DFT-HSE06 gives GaAl$_{3}$N$_{4}$ (#6) a magnetic moment of 0.00 μB/atom.
DFT-r2SCAN predicts that Ge$_{2}$Te$_{3}$ (#163) has a magnetic moment of 0.00 μB/atom.
r2SCANh predicts that LiAg$_{7}$B$_{24}$O$_{40}$ (#1) has a magnetic moment of 0.00 μB/atom.
DFT-r2SCAN predicts that Cu2Al2Se3S (C2) has a magnetic moment of 0.00 μB/atom.
DFT-r2SCAN gives Nd$_{6}$OsTe$_{2}$ (#189) (remark: 4f moments left out) a magnetic moment of 0.00 μB/atom.
DFT-r2SCAN gives Ta$_{5}$Mo (#123) a magnetic moment of 0.00 μB/atom.
DFT-r2SCAN gives NaLaPdO3 (C2/m) a magnetic moment of 0.00 μB/atom.
DFT-HSE06 gives LaGaO$_{3}$ (#74) a magnetic moment of 0.00 μB/atom.
r2SCAN+rVV10 predicts that LaSb2 (Cmce) has a magnetic moment of 0.00 μB/atom.
r2SCAN+rVV10 predicts that Hg8Bi (C2/m) has a magnetic moment of 0.00 μB/atom.
DFT-r2SCAN gives YCuW2O8 (P2/c, monoclinic) a magnetic moment of 0.00 μB/atom.
r2SCAN+rVV10 predicts that Cs$_{2}$Mn$_{3}$S$_{4}$ (#72) has a magnetic moment of 0.00 μB/atom.